Calculated properties

## elementary step Hf(NH₃)I₃* → Hf(NH₃)I₂* + I* at the Hf/N-terminated (100) surface of HfN
harmonic transition-state theory on r2SCAN+rVV10//rev-vdW-DF2 results
remark: the same calculation in rev-vdW-DF2 missed its lab check on barriers
log10 of the forward rate constant in s⁻¹ (200 °C): 10.4
log10 of the forward rate constant in s⁻¹ (300 °C): 10.8
log10 of the forward rate constant in s⁻¹ (400 °C): 11.0
log10 of the backward rate constant in s⁻¹ (300 °C, per site at unit coverages): 10.4

## α-cristobalite SiO₂(101) slab with single (Q3) silanols at a coverage of 4.9 nm⁻², C atom (bonded to 3 C) of intact adsorbed Sc(MeCp)3, coverage 0.61 per nm²
r2SCAN+rVV10 results
remark: partly dissociated, with a bond stretched by over 18%
shortest bond length C-C: 1.40 Å
longest bond length C-C: 1.50 Å
height above the adsorbate-free surface's top heavy atom: 2.5 Å

## amorphous HfO2 with 6.7 OH per nm², C atom (in a molecule with no bond to the surface; bonded to 3 H and C; one of 2 alike) of intact adsorbed 3-hexyne, coverage 0.84 per nm²
PBEsol ΔSCF on r2SCAN+rVV10 geometries results
remark: its lab check passed, but had no case like this; one small patch, and a learned potential made the glass
core-level C 1s binding energy (from the vacuum level of the adsorbate-free surface, calibrated to one measured line): 289.41 eV

## reaction of adsorbed Al(CH₃CH(CH₂)CH₃)3 with adsorbed RuCl₄ to give adsorbed Al(CH₃CH(CH₂)CH₃)3Cl and RuCl₃ on the Al/Ru-terminated (110) surface of RuAl
RPBE//rev-vdW-DF2 results
remark: this method puts whole depositions too far uphill
reaction energy (each species adsorbed separately): 0.94 eV

## monoclinic ZrO2 (space group P21/c), Y on Zr's site, charge +1, spin 1, about C1 symmetry, nucleus: Zr with 7 O at 2.09 to 2.17 Å, 2.17 Å from the atom with the most spin
HSE06 results
remark: a lower, rearranged state exists; the isotropic part lacks core polarization
axial ⁹¹Zr hyperfine coupling b (A∥ = a + 2b): 0.22 MHz

## wurtzite zinc monoxide (space group P6₃mc), Ag-Li pair (Ag_Zn–Liᵢ), charge 0, atom: Ag with 4 O at 2.16 to 2.50 Å, 1 Li at 2.51 Å and 1 Zn at 2.79 Å, part of the defect
PBEsol ΔSCF on r2SCAN geometries results
remark: such values missed their lab check, which had only other elements
core-level Ag 3d binding-energy shift (relative to Ag on Zn's site at charge -1): 1.05 eV

## W (wolfram) (space group Im3̄m), random substitution of tungsten by chromium, 25.0 per 100 lattice sites, atoms at rest, averaged over directions
PBEsol + Kubo-Greenwood results
remark: the extrapolation to zero broadening is over 20% unsure; spin-orbit coupling, which is left out, would probably raise it
residual resistivity: 5.0 μΩ cm
residual resistivity per defect concentration: 0.20 μΩ cm per % of sites

## a-InGaZnO₄ obtained at a quenching rate of 270 K ps⁻¹, O atom (bonded to 1 In and 3 Zn; 2.70 Å from the defect) at two interstitial H from a split H2 (charge 0; as one H on metal and a hydroxyl; the metals nearest to either H are Zn at 1.7 Å, In at 2.1 Å, Zn at 2.5 Å, Zn at 2.5 Å and In at 2.7 Å)
r²SCAN results
remark: not checked against measurements; a learned potential made the glass; with the core hole its sign may differ
initial-state O 1s binding-energy shift (relative to its element's mean in the defect-free film): -0.03 eV
initial-state O 1s binding-energy shift (relative to the same atom without the defect): 0.02 eV

## aqueous conversion of [Hg(C3H4N2)2(H2O)2]²⁺ (roughly seesaw, singlet, ligand bound by 2 ring N, protonated at ring N ×2) to [Hg(C3H4N2)2(H2O)]²⁺ (T-shaped, singlet, ligand bound by 2 ring N, protonated at ring N ×2), balanced by liquid water; ligand, in any protonation state: imidazole
PBE0-D3(BJ)/SMD//B3LYP-D4 with no outer waters results
remark: not checked against measurements
standard Gibbs energy change at 25 °C: -6.2 kJ/mol

## fluorinated bixbyite Y2O3(111), with 9.3 F per nm², etch step *YF2 + HCl(g) → *YF2-Cl + H (on 1 O) (HCl splitting its H-Cl bond), at a site with one Y that starts bonded to O at 2.20, O at 2.22, O at 2.28, O at 2.33, F at 2.29 and F at 2.38 Å, 1.94 nm² cell
r2SCAN+rVV10 results
remark: one edge is a state of the slab's back; the surface has many forms, and lower ones may exist
computed gap of the thin slab with its surface states (before the step): 3.57 eV
computed gap of the thin slab with its surface states (with the products adsorbed): 3.55 eV

## BN (boron nitride), primary knock-on boron atom, hexagonal BN structure, bonded to 3 N, 192-atom cell at 0 K, at r2SCAN+rVV10's lattice, kicked about 3° off [-1010], 3° from pointing at a bonded neighbour, on a line that passes 0.1 Å from the N atom 1.4 Å ahead, one trajectory after a recoil of 39.1 eV
r²SCAN results
remark: not checked against measurements
energy stored in the relaxed damage: 9.31 eV

## HfZrO₄ (hafnium zirconate) (space group P2₁), Zr-site Pt (Pt_Zr), an ordered alloy
r²SCAN results
distance from the Pt atom to its nearest neighbour, O (charge +3): 1.93 Å
displacement of the Pt atom from the lattice site (charge +3): 0.34 Å
distance from the Pt atom to its nearest neighbour, O (charge -2): 1.98 Å
displacement of the Pt atom from the lattice site (charge -2): 0.87 Å
distance from the Pt atom to its nearest neighbour, O (charge -4): 2.03 Å
displacement of the Pt atom from the lattice site (charge -4): 1.25 Å

## CH₂ adsorbed on Mo(110) already carrying 3.6 PF₃ adsorbates per square nanometre, 1.12 nm² cell
RPBE//rev-vdW-DF2 results
remark: the same calculation in rev-vdW-DF2 missed its lab check on clean surfaces
formation energy (against CH4(g) and H2(g)): 0.52 eV
change in adsorption energy from the clean surface (positive if weaker): -0.19 eV

## bare GaAs(001)-β2(2×4), reaction H2O(g) → OH* + H* (dissociative adsorption; OH goes to the Ga atom and H to the As atom) at a threefold atom at the trench's edge and the dimer atom that it bears (bare Ga and bare As), 2.55 nm² cell
ωB97M-V//r2SCAN+rVV10 results
remark: not checked against measurements
adsorption energy before reaction (negative if bound): -0.87 eV
reaction energy (from the separated reactants to the product): -0.65 eV

## Ga₂O₃ (amorphous), reaction Ga-O + HBr → Ga-Br + H-O of one molecule with one Ga-O bond, at one 1.79 Å bond picked for a low transition state and for a low product, with the attacked Ga bonded to 4 O, and the leaving O to 2 Ga at an angle of 103° to the bond
r2SCAN+rVV10 results
remark: a learned potential made the glass; other bonds change too; the molecule falls apart with no barrier; the attacked bond doesn't fully break
zero-point correction to the reaction energy (from the free gas and the empty glass): 0.16 eV

## amorphous InGaZnO_x (In/Ga/Zn molar ratio 1/4/1), Zn atom (bonded to 4 O at 1.94 to 2.10 Å), defect-free, quenched sample 8
LAK on r2SCAN geometries results
remark: such values missed their lab check; a learned potential made the glass
quadrupole coupling C_Q of ⁶⁷Zn: 22.2 MHz

## CH₄ on mono-Br-terminated Si(100)-(2×1), both dimer atoms carrying one Br each, coverage 0.85 per nm², intact
r2SCAN+rVV10 results
net Bader charge on the adsorbate: 0.00 e
vacuum level shift on adsorption: -0.02 eV

## gas-phase dissociative ionization e⁻ + HfCp(OMe) → HfCp + OCH3⁺ (rearranged) + 2 e⁻
CCSD(T)//ωB97X-D3(BJ) results
remark: not checked against measurements; spin-contaminated
thermochemical threshold energy at 0 K: 12.39 eV

## 4H-carborundum, B-Sc pair (B_Si–Sc_Si), 4H polytype, charge -1, Cs symmetry
PBEsol at r2SCAN's lattice results
mean distance from B to 3 C neighbours (for the defect's B): 1.711 Å

## amorphous gallium zinc oxide with an atomic Ga:Zn ratio of 1:2, Zn atom (bonded to 4 O; 3.39 Å from the defect) at interstitial H (charge -1; as H on metal; nearest metals Zn at 1.7 Å, Ga at 1.7 Å, Zn at 2.7 Å, Zn at 3.0 Å and Zn at 3.1 Å)
r²SCAN results
remark: not checked against measurements; a learned potential made the glass; usually not the lowest form at this charge; without the cell's charged background, about 0.2 eV higher per unit of positive charge; with the core hole its sign may differ
initial-state Zn 1s binding-energy shift (relative to its element's mean in the defect-free film): -0.38 eV
initial-state Zn 1s binding-energy shift (relative to the same atom without the defect): 0.26 eV

## I adatom on Rh(111) precovered with 7.0 Cl atoms per nm², 1.01 nm² cell
rev-vdW-DF2 results
shortest bond from adsorbate I to surface Rh: 2.64 Å

## alpha-germanium, Ga-vacancy complex (Ga_Ge–v_Ge), at the measured lattice, charge -2, spin 1/2, about Cs symmetry, nucleus: Ge with 4 Ge at 2.45 Å, 4.29 Å from the atom with the most spin, mean of 2 alike
PBEsol on HSE06 geometries results
remark: probably depends on the cell's size; sensitive to the k-mesh
net spin on the atom (in its Voronoi cell): 0.016 electrons

## α-Al₂O₃ with a hydroxylated (0001) facet carrying terminal OH at 5.1 nm⁻² and bridged OH at 5.1 nm⁻², N atom (in C9H24HfN3; bonded to 2 C and Hf; one of 3 alike) of the adsorbed product of the step O-H* + Hf(NEtMe)4 → O-Hf(NEtMe)3* + HNEtMe, coverage 0.73 per nm²
HSE06 ΔSCF on r2SCAN+rVV10 geometries results
remark: its lab check passed, but had no case like this; the product may have lower forms
core-level N 1s binding energy (from the vacuum level of the adsorbate-free surface, calibrated to one measured line): 402.49 eV

## 5-layer stack of H-MoTe2 in AbA BcB CaC BcB CaC stacking, sites lettered from the bottom, anions in capitals
HSE06 on r2SCAN+rVV10 geometries results
remark: not checked against measurements
mean electrostatic potential at layer 2's atoms minus layer 1's (from the bottom): -43.9 mV
mean electrostatic potential at layer 3's atoms minus layer 2's (from the bottom): -51.2 mV
mean electrostatic potential at layer 4's atoms minus layer 3's (from the bottom): 48.8 mV
mean electrostatic potential at layer 5's atoms minus layer 4's (from the bottom): -57.5 mV

## wurtzite gallium mononitride (space group P6₃mc), Al-Ge pair (Al_Ga–Ge_Ga), charge +1, atom: N with 1 Ge at 1.89 Å, 1 Al at 1.94 Å and 2 Ga at 2.00 Å, 1.9 Å from the defect
HSE06 ΔSCF on r2SCAN geometries results
remark: such values missed their lab check
core-level N 1s binding-energy shift (relative to the perfect crystal): 0.91 eV

## β-phase Si₃N₄(0001) (areal densities: OH 6.0 nm⁻², NH 6.0 nm⁻²), ordered monolayer of the silanetriol C11H27NO3Si (O-H* + R-Si(OH)3 → O-Si(OH)2R* + H2O, R = 11-aminoundecyl), 2 molecules per nm², 1 per cell
r2SCAN+rVV10 on rev-vdW-DF2 geometries results
remark: this kind of calculation missed its lab check; such changes were mostly too negative; the silanes aren't cross-linked
change in work function on coating (the step in the vacuum level, with no band bending): -1.37 eV

## 3C-gallium monophosphide, Te-vacancy pair (Te_P–v_Ga), charge +1, spin 3/2, about C3v symmetry
r2SCAN on HSE06 geometries results
remark: the ground state is unsure
net spin on all the Ga atoms: 0.25 electrons
net spin on all the P atoms: 2.60 electrons
net spin on all the Te atoms: 0.15 electrons

## uncovered (111) face of iridium, band of the skeletal bend at N bonded to two C and two Ir (mixed with the antisymmetric Ir-N stretch of N bonded to two C and two Ir; skeletal bend at Ir bonded to 9 Ir and N; the 2nd highest in wavenumber of 3 such; one mode per cell) at the reacting site before the step NMe2* + H* → HNMe2 (earlier: HNMe2 dissociates at a bond to H), 1.0 nm² cell
r2SCAN+rVV10 results
share of the named motion in the band: 42 %

## a 6-layer stack of WSe2 in AbA CaC AbA BcB CaC AbA stacking, sites lettered from the bottom, anions in capitals
LDA results
remark: not checked against measurements
mean electrostatic potential at layer 2's atoms minus layer 1's (from the bottom): 76.6 mV
mean electrostatic potential at layer 3's atoms minus layer 2's (from the bottom): -64.0 mV
mean electrostatic potential at layer 4's atoms minus layer 3's (from the bottom): -65.4 mV
mean electrostatic potential at layer 5's atoms minus layer 4's (from the bottom): -65.5 mV
mean electrostatic potential at layer 6's atoms minus layer 5's (from the bottom): -78.4 mV

## In:CdSe in the wurtzite (P6₃mc) phase at [In] = 1.1×10²¹ cm⁻³ (6.25% of the Cd sites), periodic array of neutral dopants, at the undoped r2SCAN+rVV10 lattice, no spin-orbit coupling
LAK on r2SCAN geometries results
remark: the same calculation in HSE06 missed its lab check; the Fermi level is uncertain
Fermi level above the valence band edge: 2.607 eV
rise of the absorption edge: 1.220 eV

## Ta (space group Im-3m), randomly placed Ir atoms on Ta sites, 12.0 per 100 lattice sites
r2SCAN on PBEsol geometries results
rough share of the projected density of states at the Fermi level (on Ta): 93 %
rough share of the projected density of states at the Fermi level (on Ir): 7 %

## amorphous InGaZnO_x (In/Ga/Zn molar ratio 2/1/3), Zn atom (bonded to 4 O and 1 H; to 4 O without the defect; 1.92 Å from the defect) at interstitial H (charge -1; as H on metal; nearest metals Zn at 1.5 Å, Zn at 1.8 Å, Zn at 1.9 Å, Zn at 2.9 Å and Zn at 3.4 Å)
r²SCAN results
remark: such values missed their lab check; a learned potential made the glass; usually not the lowest form at this charge; includes a lasting rearrangement of the glass
quadrupole coupling C_Q of ⁶⁷Zn: 17.0 MHz
field-gradient asymmetry η: 0.76